Computed values

Q: What does r2SCAN give for a TiVC<sub>2</sub>(101) slab (space group C2/m, #12)?
A: The vacuum work function is 4.0 eV.

Q: What does r²SCAN+D4 give for Y<sub>3</sub>C<sub>2</sub> (space group P-3m1, #164)?
A: The E<sub>f</sub> is -0.4 eV per atom.

Q: What does r2SCAN give for La<sub>9</sub>In<sub>3</sub>O<sub>2</sub> (space group P-3m1, #164)?
A: The bulk modulus K is 51 GPa.

Q: What does the study of adsorption in BEEF-vdW (on RPBE's structures) give for a CdGa<sub>2</sub>SnAs<sub>4</sub>(102) slab (space group I-42m, #121)?
A: The BEEF-vdW ensemble standard deviation of the OH adsorption energy is 0.20 eV, the BEEF-vdW ensemble standard deviation of the OOH adsorption energy is 0.35 eV and the spread of the binding energy difference between adsorbed OH and OOH across the BEEF-vdW ensemble is 0.19 eV.